Computed values

A neutral Ag interstitial in Ba3LaRu2O9 in P63/mmc (30-atom cell, from the pure elements) was studied in WC (remark: doubtful: it includes the strain energy of another functional's geometry), where its defect formation energy equals 2.71 eV. A neutral Sb antisite on the In site (Sb$_\text{In}$) (site 3 of 6) in monoclinic ordered InAs$_{0.5}$Sb$_{0.5}$ in Pm (24-atom supercell, referenced to the pure elements) was studied in HSE06 (remark: doubtful: it includes the strain energy of another functional's geometry), where its defect formation energy equals 1.87 eV. Within r²SCAN, a neutral Nb-on-Rh antisite in Nb2RhAl3 in P63/mmc (36-atom cell, from the pure elements) is found to have a defect formation energy of 2.92 eV. The neutral P vacancy (V$_\text{P}$) (site 2 of 4) in monoclinic Al$_6$P$_4$AsSb in Pm (48-atom supercell, referenced to the pure elements) was studied in r²SCAN+rVV10 (remark: doubtful: it includes the strain energy of another functional's geometry), where its defect formation energy equals 4.65 eV. Within HSE06, the neutral In vacancy (V$_\text{In}$) in tetragonal InZr$_2$ScN in P4/mmm (30-atom supercell, referenced to the pure elements) (remark: doubtful: it includes the strain energy of another functional's geometry) is found to have a defect formation energy of 3.28 eV. The neutral Au vacancy (V$_\text{Au}$) in trigonal Sn$_6$CuAu$_2$Ni$_3$ in P$\bar{3}$m1 (36-atom supercell, referenced to the pure elements) was studied in HSE06 (remark: doubtful: it includes the strain energy of another functional's geometry), where its defect formation energy equals 1.20 eV. Within PET-OMat-S (machine-learned potential), the neutral In vacancy (V$_\text{In}$) (site 2 of 2) in monoclinic ordered Cs$_{0.5}$K$_{0.5}$InI$_2$ in P2/m (32-atom supercell, referenced to the pure elements) is found to have a defect formation energy of 0.55 eV. A neutral As-on-Cu antisite in CaCuAs in I41md (30-atom cell, from the pure elements) was studied in HSE06 (remark: doubtful: it includes the strain energy of another functional's geometry), where its defect formation energy equals 0.73 eV.